DFT results

When LiMgPtAs (#216) (lattice fixed to that of LiMgPtSb) is calculated with DFT-PBEsol (remark: without LO-TO splitting), the highest optical phonon frequency at Γ is 292 cm-1. When B5N3PAs (#44) (+1.5% shear, axes [001] and [100]) is calculated with PET-OMAD-S (machine-learned potential), the lowest ω_opt(Γ) (< 0 if imaginary) is 154.2 cm-1. We ran DFT-PBEsol on Hf4O (#221) and found that its direction-averaged Drude plasma frequency is 4.813 eV, its mean ρ0 × λ over crystal directions is 10.55 10⁻¹⁶ Ω m², its Poisson's ratio (Hill) is 0.260, its aggregate compressional wave velocity VP is 4.378 km s⁻¹, its transverse wave speed cT in a polycrystalline solid is 2.494 km s⁻¹ and its Debye temperature from elastic constants is 317.1 K. We ran DFT (r2SCAN) on V2GaC (R-3m) and found that its E_f is -0.54 eV per atom. We ran hybrid DFT (HSE06) on ZnSiN2 (#156) (P = 6 GPa) and found that its calculated VBM–CBM gap is 2.24 eV. We ran DFT (r2SCAN) on HfTi2O (#65) and found that its intrinsic resistivity at 300 K is 23.2 μΩ cm. We ran HISS on Y2ZnIn (#123) (uniaxially strained by -1.2% along [001]) and found that its DOS within ~0.2 eV of EF is 0.481 states/eV per atom, its avg. Fermi velocity vF is 5.080 10⁵ m/s, its strain-induced change in total energy is 0.832 meV/atom and its applied uniaxial stress (σ > 0 for tension) is -0.906 GPa. When ZrAu2Al (Fm-3m) is calculated with N12, the E_f is -0.50 eV per atom.